Computed values

1. clean Ru(0001), full inhibitor layer of (dimethylamino)trimethylsilane (bound by SiMe3(NMe2) → SiC5H14N* + ½ H2), 1.57 nm² cell, 1.9 molecules per nm²: rev-vdW-DF2//r²SCAN+rVV10 (remark: r2SCAN+rVV10 missed its lab check on layers' densities and losses) mean reaction energy per molecule -1.14 eV, reaction energy of putting back the most weakly held molecule -0.98 eV
2. clean W(110), full inhibitor layer of benzotriazole (bound by benzotriazole → C6H5N3*), 1.48 nm² cell, 2.0 molecules per nm²: RPBE//r²SCAN+rVV10 (remark: r2SCAN+rVV10 missed its lab check on layers' densities and losses; sensitive to the site) mean reaction energy per molecule -2.76 eV, reaction energy of putting back the most weakly held molecule -2.02 eV
3. clean TiN(100), full inhibitor layer of methanesulfonic acid (bound by MeSO3H → CH3SO3* + ½ H2), 1.78 nm² cell, 5.6 molecules per nm²: RPBE//r²SCAN+rVV10 (remark: r2SCAN+rVV10 missed its lab check on layers' densities and losses) mean reaction energy per molecule -1.15 eV, reaction energy of putting back the most weakly held molecule -0.28 eV
4. clean Cu(111), full inhibitor layer of trimethoxy(propyl)silane (bound by Si(nPr)(OMe)3 → SiC6H15O3* + ½ H2), 1.48 nm² cell, 2.0 molecules per nm²: r²SCAN+rVV10 (remark: this method missed its lab check on layers' densities and losses; the full layer is bonded otherwise than a lone molecule; the full layer is unfavourable at 200 °C and 100 Pa; this layer may not form) mean reaction energy per molecule -0.24 eV, reaction energy of putting back the most weakly held molecule -0.14 eV
5. amorphous Al2O3 surface with an OH density of 7.2 nm⁻², full inhibitor layer of butyl(dimethylamino)dimethylsilane (bound by SiMe2(nBu)(NMe2) + H* → SiC6H15* + C2H7N), 1.11 nm² cell, 2.7 molecules per nm²: optB88-vdW//r²SCAN+rVV10 (remark: r2SCAN+rVV10 missed its lab check on layers' densities and losses; one patch of a glass that a learned potential made; the slab has a lower form) mean reaction energy per molecule -1.34 eV, reaction energy of putting back the most weakly held molecule -1.38 eV
6. amorphous HfO2 surface with an OH density of 6.7 nm⁻², full inhibitor layer of 1,2-ethanedithiol (bound by ethanedithiol + OH* → C2H5S2* + H2O), 1.19 nm² cell, 3.3 molecules per nm²: optB88-vdW//r²SCAN+rVV10 (remark: r2SCAN+rVV10 missed its lab check on layers' densities and losses; one patch of a glass that a learned potential made; the full layer is unfavourable at 200 °C and 100 Pa) mean reaction energy per molecule -0.21 eV, reaction energy of putting back the most weakly held molecule 0.12 eV
7. amorphous SiO2 surface with an OH density of 4.1 nm⁻², full inhibitor layer of benzaldehyde (bound by benzaldehyde + H* → C7H7O*), 1.45 nm² cell, 3.4 molecules per nm²: HSE06-D3(BJ)//r²SCAN+rVV10 (remark: r2SCAN+rVV10 missed its lab check on layers' densities and losses; one patch of a glass that a learned potential made; the slab has a lower form; this layer may not form) mean reaction energy per molecule -0.68 eV, reaction energy of putting back the most weakly held molecule -0.58 eV